ThNi<sub>2</sub>(0001) (P6/mmm) contact on MoTe<sub>2</sub>(0001) (P6<sub>3</sub>/mmc) | r2SCAN+rVV10 with HSE06 band edges (remark: this method failed a lab check: a barrier's change between two metals on one substrate) | φ<sub>Bn</sub>: 0.558 eV | φ<sub>Bp</sub>: 0.650 eV